Ni₄Pd (C2/m, monoclinic)
functional: PET-OMat-S (machine-learned potential)
ΔE_f: 0.03 eV per atom

ZnCo₃ (112̄0) surface (R3̄m, rhombohedral), 6.3 Å thick film
functional: HSE
net spin moment: 1.44 Bohr magnetons per atom

Hf2TaC2N (P3m1), (11-20) surface, 4.8 Å film
functional: r2SCAN+SOC
density of states within about 0.2 eV of the Fermi energy: 0.404 states/eV per atom

Sn₂Zn₂As₃Sb (C2, monoclinic), Cd_Zn center, site fraction 1/8
functional: GGA-PBEsol
calculated energy separation between the highest filled and lowest empty states: 0.000 eV

Sn₃GaMg₄ (P4/mmm, tetragonal), Ga_Mg⁰ center (13-fold site), supercell size: 32 atoms, reference: pure elements
functional: PET-MAD-S 1.6 (machine-learned potential)
defect formation enthalpy ΔH_f: 0.56 eV

Ni₂PtMo (100) surface (I4/mmm, tetragonal), 9.3 Å thick film
functional: LDA
density of states within about 0.2 eV of the Fermi energy: 0.998 states/eV per atom

Ni₃Ru₃Co (Imm2, orthorhombic)
functional: HSE
remark: doubtful: the cell isn't fully relaxed
V/N: 12.5 Å³/atom

Mn3Ga2Al (Cmmm)
functional: HSE
density of states within about 0.4 eV of the Fermi energy: 0.373 states/eV per atom
spin polarization P close to the Fermi level: -39.07 %
maximum local spin moment: 3.752 Bohr magnetons